DFT results

Task: estimate the PBEsol on HSE06 geometries result for the As_N–Mg_Ga center in α-GaN (charge 0, spin 1/2, about C3v symmetry, nucleus: Ga with 3 N at 1.92 to 1.94 Å and 1 As at 2.29 Å, 2.29 Å from the atom with the most spin, mean of 3 alike) (remark: the isotropic part lacks core polarization).
Answer: ⁶⁹Ga isotropic hyperfine coupling -23.5 MHz and b(⁶⁹Ga) (axial hf term, A∥ = a + 2b) 4.33 MHz

Q: What does DFT-HSE06 give for Li on Ga's site next to Sn on Ga's site in β-Ga2O3 [C2/m] (charge 0, spin 1/2, on the Ga site with 6 O at a mean 2.00 Å and the Ga site with 6 O at a mean 2.00 Å, about C1 symmetry, nucleus: Ga with 4 O at 1.80 to 1.88 Å, 3.31 Å from the atom with the most spin) (remark: the isotropic part lacks core polarization)?
A: The ⁶⁹Ga isotropic hyperfine coupling is -5.97 MHz and the b(⁶⁹Ga) (axial hf term, A∥ = a + 2b) is 0.47 MHz.

Q: What does PBEsol on HSE06 geometries give for Tiᵢ in ZB GaAs (charge +1, spin 3/2, about Td symmetry, nucleus: Ga with 4 As at 2.45 to 2.46 Å, 8.39 Å from the atom with the most spin, mean of 24 alike) (remark: the isotropic part lacks core polarization)?
A: The ⁶⁹Ga isotropic hyperfine coupling is 3.63 MHz and the b(⁶⁹Ga) (axial hf term, A∥ = a + 2b) is 0.13 MHz.